{"formula": "Ru3Al2B2", "sg": "Cmmm", "case": "c < a < b setting", "xc": "r2SCAN + Boltzmann transport with electron-phonon scattering", "remark": "this method missed its lab check; the phonons aren't converged", "electrical resistivity due to phonon scattering at 295 K, current along a [μΩ·cm]": 38.4, "ρ_ph along the b axis at 295 K [μΩ·cm]": 87.0, "electrical resistivity due to phonon scattering at 295 K, current along c [μΩ·cm]": 34.6, "295 K lattice-scattering resistivity ρ_ph (harmonic mean over the three principal axes) [μΩ·cm]": 45.1, "electron mean free path λ at 295 K, from the ρλ product and the phonon-limited resistivity [nm]": 3.12}
{"formula": "hydrogen-passivated (2×1) reconstruction of the germanium (001) surface, outside the reaction site", "case": "reaction B2H6(g) → BH3* + BH3(g) (dissociative adsorption; one BH3 stays on the Ge atom) at the two atoms of one dimer (bare Ge and bare Si), surface supercell of 2.56 nm²", "xc": "RPBE//r2SCAN+rVV10", "remark": "not checked against measurements", "reactant adsorption energy (negative if bound) [eV]": 0.11, "reaction energy after desorption of the gaseous product, relative to the separated reactants [eV]": 0.63}